DFT results

paraguanajuatite (Bi2Se3), Si incorporated on the Bi sublattice (Si_Bi) by DD-RSH-CAM → shortest Si–Se bond length, q = +1 2.29 Å, off-centre displacement of the Si atom at charge +1 0.71 Å